Crystal & Symmetry & System & Method & Result \\
\hline
ThIr$_2$Si$_2$ & I4/mmm & - & r2SCAN meta-GGA & formation energy from the elements -1.13 eV atom⁻¹ \\
Si: the Si(001) surface with 1 C, 1 Ge and 1 H added, structure f5deb3 & - & - & r2SCAN meta-GGA & ΔE vs. initial structure -0.49 eV \\
half-Heusler VCoSb & - & - & r2SCAN, harmonic & min. optical phonon freq. at Γ (DFT-r2SCAN, neg. if imag.) 216 1/cm; max. phonon frequency at q = 0 (r2SCAN, without NAC) 240 1/cm; lowest cell-doubling phonon frequency (r2SCAN, negative if imaginary) 67 1/cm; softest unstable phonon frequency calculated with the r2SCAN functional (negative, or 0 if there is none) -85 1/cm; maximum phonon frequency (r2SCAN) 249 1/cm \\
BaAl$_3$ & Cmcm & - & r2SCAN meta-GGA & density 3.46 g/cc; energy relative to the most stable decomposition products 29 meV atom⁻¹; cohesive energy 3.46 eV atom⁻¹; density of states at the Fermi level 0.38 per eV per atom \\
Tl3GaS3 & P-1 & no spin & optB86b-vdW & formation energy from the elements -0.53 eV atom⁻¹ \\
BaCuSb & P63/mmc & - & HSE06 hybrid DFT & calculated smallest valence-to-conduction band separation at the same k-point 0.61 eV \\
Sn2OSe & Pnma & - & r2SCAN meta-GGA & density 5.92 g/cc; energy relative to the most stable decomposition products 84 meV atom⁻¹; cohesive energy 3.79 eV atom⁻¹ \\
D8m pentatungsten trisilicide (112) & - & - & r2SCAN meta-GGA & γ$_{surf}$ 2.43 J m⁻² \\